Cs2TlPO4 (Imm2)
functional: WC
electron band mass: 0.90 m₀

V10Cr (No. 12)
functional: PBEsol
remark: without LO-TO splitting
highest-frequency Γ mode without LO–TO splitting: 270 cm^-1

CaCu4In (F-43m), at 4 GPa
functional: r²SCAN
a-axis lattice constant: 7.106 Å
ρ_calc: 7.572 g/cm^3
mean NN distance: 2.648 Å
shortest bond length from In to its first coordination sphere: 2.945 Å
longest center-to-vertex distance in the In coordination polyhedron: 3.077 Å
relative change in volume ΔV/V_0: -3.717 %

SrMg3PbN4 (No. 8), uniaxial [001] strain of -1.5%
functional: TM
calculated smallest direct gap: 0.545 eV

TaMnIr2 (Pmmm), +1.5% biaxial strain in the (001) plane
functional: PBEsol
remark: not the ground state
a-axis lattice constant: 3.810 Å
b: 3.934 Å
unit-cell parameter c: 3.831 Å
ρ_calc: 17.94 g/cm^3
mean NN distance: 2.701 Å
shortest bond length from Mn to its first coordination sphere: 2.702 Å

MgZnGe (No. 194)
functional: PET-OMAD-S (machine-learned potential)
lowest zone-center optical phonon frequency (negative if imaginary): -94.46 cm^-1

Hf3MoSe6 (No. 148)
functional: SevenNet-l3i5 (machine-learned potential)
atomic volume: 22.2 Å3/atom

In6NSb5 (No. 25)
functional: r²SCAN
enthalpy of formation: -0.09 eV atom⁻¹

Hf2NbAl (No. 63), uniaxial [001] strain of -3%
functional: r²SCAN+SOC
electronic DOS in a window of about ±0.2 eV centered on the Fermi energy: 0.783 states/eV per atom

InBi2Te4 (R3m), R3m order with 30% unlike pairs
functional: rev-vdW-DF2
enthalpy of formation: -0.22 eV atom⁻¹

In2Al4PSb5 (No. 156)
functional: PET-MAD-S 1.6 (machine-learned potential)
shear modulus (VRH average): 25.17 GPa
aggregate Young's modulus Y (VRH): 64.96 GPa
c11: 85.76 GPa
c12: 36.70 GPa
c13: 28.30 GPa
c33: 106.9 GPa

Ru4CoIr7 (No. 5)
functional: LDA
electronic DOS in a window of about ±0.4 eV centered on the Fermi energy: 0.977 states/eV per atom